Compound & Space group & Case & Method & Remark & Weakest principal silicon-29 hyperfine coupling [MHz] & ²⁹Si principal hyperfine coupling constant (intermediate in magnitude) [MHz] & Largest-magnitude principal value of the ²⁹Si hyperfine tensor [MHz] \\
\hline
4H-SiC & P63mc & Mg on Si's site next to O on C's site, 4H polytype, charge +1, spin 1/2, on the hexagonal site of C and the quasi-cubic site of Si, about C1 symmetry, nucleus: Si with 4 C at 1.85 to 1.89 Å, 1.85 Å from the atom with the most spin, the higher in isotropic coupling's size of 2 such & HSE06 & the isotropic part lacks core polarization & 27.2 & 28.9 & 30.5 \\